DFT results

DFT-r2SCAN predicts that an O atom (of a hydroxyl; neighbours Ga at 1.90 Å (which has 4 O), Ga at 1.91 Å (5 O); H at 1.014 Å; 1.01 Å from the defect) at an O vacancy holding two H (charge +2; as one H on metal and a hydroxyl; the missing O was bonded to 4 Ga; nearest metals Ga at 1.8 Å, Ga at 2.1 Å, Ga at 2.2 Å, Ga at 2.4 Å and Ga at 3.3 Å) in amorphous form of Ga<sub>2</sub>O<sub>3</sub> (remark: not checked against measurements; a learned potential made the glass; without the cell's charged background, about 0.2 eV higher per unit of positive charge; with the core hole its sign may differ) has an initial-state chemical shift of the O 1s binding energy from its mean in the defect-free film of 1.18 eV and an initial-state O 1s core-level shift (CLS) from the same atom's binding energy in the pristine structure of 1.38 eV. DFT-r2SCAN predicts that an O atom (bonded to 1 In, 1 Ga and 1 Zn; 3.76 Å from the defect) at an O vacancy (charge 0; the missing O was bonded to 2 In and 2 Zn; nearest metals In at 1.5 Å, Zn at 2.3 Å, In at 2.3 Å, Zn at 3.3 Å and Ga at 3.4 Å) in amorphous InGaZnO4 of low density (5.24 g/cm³) (remark: not checked against measurements; a learned potential made the glass; with the core hole its sign may differ) has an initial-state chemical shift of the O 1s binding energy from its mean in the defect-free film of 0.18 eV and an initial-state O 1s core-level shift (CLS) from the same atom's binding energy in the pristine structure of 0.15 eV. DFT-r2SCAN gives an O atom (bonded to 4 In; 3.57 Å from the defect) at interstitial H (charge -1; as a hydroxyl; nearest metals Zn at 2.4 Å, Zn at 2.4 Å, Zn at 2.5 Å, Ga at 2.8 Å and In at 3.0 Å) in amorphous InGaZnO_x (In/Ga/Zn molar ratio 1/1/2) (remark: not checked against measurements; a learned potential made the glass; it may ionize in a larger cell; metals trap two of the electrons, and in HSE06 such forms are almost never as stable as charge +1; without the cell's charged background, about 0.2 eV higher per unit of positive charge; with the core hole its sign may differ) an initial-state chemical shift of the O 1s binding energy from its mean in the defect-free film of -0.02 eV and an initial-state O 1s core-level shift (CLS) from the same atom's binding energy in the pristine structure of -0.15 eV. DFT-r2SCAN gives an O atom (bonded to 1 In and 3 Zn; to 1 Ga and 3 Zn without the defect; 2.61 Å from the defect) at an O vacancy (charge +2; the missing O was bonded to 1 In, 2 Ga and 1 Zn; nearest metals Zn at 2.0 Å, In at 2.1 Å, Ga at 2.2 Å, Ga at 2.3 Å and In at 3.7 Å) in amorphous In-Ga-Zn oxide (In:Ga:Zn = 3:1:2) (remark: not checked against measurements; a learned potential made the glass; includes a lasting rearrangement of the glass; without the cell's charged background, about 0.2 eV higher per unit of positive charge; with the core hole its sign may differ) an initial-state chemical shift of the O 1s binding energy from its mean in the defect-free film of -0.52 eV and an initial-state O 1s core-level shift (CLS) from the same atom's binding energy in the pristine structure of 0.16 eV. DFT-r2SCAN gives an O atom (bonded to 1 In, 1 Ga and 1 Zn; 3.18 Å from the defect) at an O vacancy holding one H (charge +1; as H on metal; the missing O was bonded to 1 In, 1 Ga and 2 Zn; nearest metals Zn at 1.9 Å, Zn at 2.0 Å, Ga at 2.9 Å, Ga at 3.0 Å and In at 3.7 Å) in amorphous InGaZnO_x (In/Ga/Zn molar ratio 4/2/3) (remark: not checked against measurements; a learned potential made the glass; includes a lasting rearrangement of the glass; without the cell's charged background, about 0.2 eV higher per unit of positive charge; with the core hole its sign may differ) an initial-state chemical shift of the O 1s binding energy from its mean in the defect-free film of -0.28 eV and an initial-state O 1s core-level shift (CLS) from the same atom's binding energy in the pristine structure of 0.23 eV. DFT-r2SCAN gives an O atom (neighbours In at 2.14 Å (which has 5 O), In at 2.19 Å (6 O), In at 2.23 Å (6 O), In at 2.26 Å (6 O); 2.36 Å from the defect) at an O vacancy (charge +2; the missing O was bonded to 2 In and 1 Ga; nearest metals In at 2.1 Å, Ga at 2.5 Å, In at 2.6 Å, In at 3.2 Å and In at 3.3 Å) in In-Ga-O in the amorphous phase (In:Ga at. ratio 1:1) (remark: not checked against measurements; a learned potential made the glass; includes a lasting rearrangement of the glass; without the cell's charged background, about 0.2 eV higher per unit of positive charge; with the core hole its sign may differ) an initial-state chemical shift of the O 1s binding energy from its mean in the defect-free film of 0.78 eV and an initial-state O 1s core-level shift (CLS) from the same atom's binding energy in the pristine structure of 1.03 eV. DFT-r2SCAN predicts that an O atom (bonded to 2 In and 1 Zn; to 1 In and 2 Zn without the defect; 2.61 Å from the defect) at interstitial H (charge -1; as H on metal; nearest metals Zn at 1.7 Å, Zn at 1.7 Å, Zn at 1.8 Å, In at 2.9 Å and Zn at 3.3 Å) in amorphous In-Ga-Zn oxide (In:Ga:Zn = 5:1:6) (remark: not checked against measurements; a learned potential made the glass; usually not the lowest form at this charge; includes a lasting rearrangement of the glass; without the cell's charged background, about 0.2 eV higher per unit of positive charge; with the core hole its sign may differ) has an initial-state chemical shift of the O 1s binding energy from its mean in the defect-free film of -0.10 eV and an initial-state O 1s core-level shift (CLS) from the same atom's binding energy in the pristine structure of -0.34 eV. DFT-r2SCAN predicts that an O atom (bonded to 2 Ga and 1 Zn; 3.50 Å from the defect) at an O vacancy (charge +2; the missing O was bonded to 3 Ga; nearest metals Ga at 2.3 Å, Ga at 2.3 Å, Ga at 2.6 Å, Ga at 2.8 Å and Ga at 3.5 Å) in Ga-Zn-O in the amorphous phase (Ga:Zn at. ratio 5:1) (remark: not checked against measurements; a learned potential made the glass; without the cell's charged background, about 0.2 eV higher per unit of positive charge; with the core hole its sign may differ) has an initial-state chemical shift of the O 1s binding energy from its mean in the defect-free film of 0.16 eV and an initial-state O 1s core-level shift (CLS) from the same atom's binding energy in the pristine structure of -0.14 eV. DFT-r2SCAN gives an O atom (bonded to 2 In and 1 Zn; 2.72 Å from the defect) at an O vacancy (charge +2; the missing O was bonded to 3 In and 1 Ga; nearest metals Ga at 2.1 Å, In at 2.3 Å, In at 2.4 Å, In at 2.8 Å and Zn at 2.9 Å) in amorphous InGaZnO_x (In/Ga/Zn molar ratio 3/2/1) (remark: not checked against measurements; a learned potential made the glass; includes a lasting rearrangement of the glass; without the cell's charged background, about 0.2 eV higher per unit of positive charge; with the core hole its sign may differ) an initial-state chemical shift of the O 1s binding energy from its mean in the defect-free film of -0.24 eV and an initial-state O 1s core-level shift (CLS) from the same atom's binding energy in the pristine structure of 0.05 eV. DFT-r2SCAN gives an O atom (bonded to 3 In; 2.83 Å from the defect) at an O vacancy holding one H (charge +1; as H on metal; the missing O was bonded to 3 In and 1 Ga; nearest metals Ga at 1.7 Å, In at 2.2 Å, In at 2.5 Å, Ga at 3.3 Å and In at 3.4 Å) in In-Ga-O in the amorphous phase (In:Ga at. ratio 3:1) (remark: not checked against measurements; a learned potential made the glass; without the cell's charged background, about 0.2 eV higher per unit of positive charge; with the core hole its sign may differ) an initial-state chemical shift of the O 1s binding energy from its mean in the defect-free film of -0.06 eV and an initial-state O 1s core-level shift (CLS) from the same atom's binding energy in the pristine structure of -0.14 eV. DFT-r2SCAN gives an O atom (neighbours Ga at 1.98 Å (which has 5 O), Zn at 1.98 Å (4 O), Ga at 2.02 Å (3 O), Zn at 2.05 Å (4 O); 3.27 Å from the defect) at an O vacancy holding one H (charge -1; as H on metal; the missing O was bonded to 1 In, 1 Ga and 2 Zn; nearest metals Zn at 1.4 Å, Ga at 1.6 Å, Zn at 2.3 Å, In at 2.4 Å and Ga at 3.4 Å) in amorphous InGaZnO_x (In/Ga/Zn molar ratio 1/3/2) (remark: not checked against measurements; a learned potential made the glass; it may ionize in a larger cell; metals trap two of the electrons, and in HSE06 such forms are almost never as stable as charge +1; without the cell's charged background, about 0.2 eV higher per unit of positive charge; with the core hole its sign may differ) an initial-state chemical shift of the O 1s binding energy from its mean in the defect-free film of 0.32 eV and an initial-state O 1s core-level shift (CLS) from the same atom's binding energy in the pristine structure of -0.61 eV. DFT-r2SCAN predicts that an O atom (bonded to 1 In and 3 Zn; 3.40 Å from the defect) at interstitial H (charge -1; as H on metal; nearest metals Zn at 1.6 Å, Zn at 1.8 Å, Zn at 1.8 Å, Zn at 2.5 Å and Zn at 3.3 Å) in In-Zn-O in the amorphous phase (In:Zn at. ratio 1:3) (remark: not checked against measurements; a learned potential made the glass; usually not the lowest form at this charge; without the cell's charged background, about 0.2 eV higher per unit of positive charge; with the core hole its sign may differ) has an initial-state chemical shift of the O 1s binding energy from its mean in the defect-free film of 0.33 eV and an initial-state O 1s core-level shift (CLS) from the same atom's binding energy in the pristine structure of 0.14 eV.